Computed values

## the reaction Co(Me-amd)2* + O* → Co(Me-amd)* + CH3NC(CH3)(O)NCH3* on Co(0001), Me-amd: N,N'-dimethylacetamidinate
optB88-vdW//rev-vdW-DF2 results
remark: this method puts whole depositions too far uphill
reaction energy with each species adsorbed separately: 1.40 eV

## rhombohedral BaTiO3 (R3m), Mg on Ti's site
r2SCAN with HSE06 band edges + a polaron self-interaction correction results
remark: a charge may not be stable
zero-phonon line (ZPL) for electron capture at q = -1: 3.31 eV
relaxation energy for electron capture in charge state -1: 0.99 eV
average phonon energy for electron capture in charge state -1: 55 meV
lower bound on the HR factor for electron capture at charge -1: 18.1
classical electron capture barrier for charge state -1: 1.37 eV
free-to-bound emission linewidth at 300 K (electron capture in charge state -1): 0.62 eV

## reaction Al(CH3CH(CH2)CH3)3* → Al(CH3CH(CH2)CH3)2* + CH3CH(CH2)CH3* on Al-terminated RuAl(100) precovered with 1.9 Me-amd per nm², 1.61 nm² cell, Me-amd: N,N'-dimethylacetamidinate
rev-vdW-DF2 results
remark: this method missed its lab check on clean surfaces' barriers; the barrier may be far too high, as the path may not begin at the reactant's lowest pose; the saddle has no imaginary mode on a rigid slab; the clean surface was searched harder than the layer
change in transition-state energy from the clean surface, with both energies relative to the gas: 0.23 eV

## Ge, substitutional Ta impurity, relaxed off-site Ta, interstitial–vacancy-like configuration, defect charge +1
DFT-PBEsol results
remark: from a small supercell, whose images affect the defect strongly; the host's gap nearly or wholly closes in this functional; the force constants are rough; sensitive to a small gap between the defect's levels
longitudinal spring constant between tantalum and its nearest germanium atom among the neighbors of its relaxed and initial positions: 8.1 eV/Å²
radial force constant for the 2nd to 4th shortest Ta–Ge contacts (counting Ge atoms neighbouring Ta or its unrelaxed site): 5.2 eV/Å²
stretching constant k(Ta–Ge) for the 5th–6th nearest Ge among atoms neighboring Ta or its starting site: 5.8 eV/Å²
stretching constant k(Ta–Ge) for the 7th–8th nearest Ge among atoms neighboring Ta or its starting site: 1.7 eV/Å²
radial force constant for the 9th shortest Ta–Ge contact (counting Ge atoms neighbouring Ta or its unrelaxed site): 1.6 eV/Å²
radial force constant for the 10th shortest Ta–Ge contact (counting Ge atoms neighbouring Ta or its unrelaxed site): 0.4 eV/Å²